Simulation summary

Compound; Case; Functional; Energy of mixing from WMoTe4 and WMoSe4 as such sheets [meV/atom]
WMoTe2Se2; sheet; GGA-PBEsol; 8.730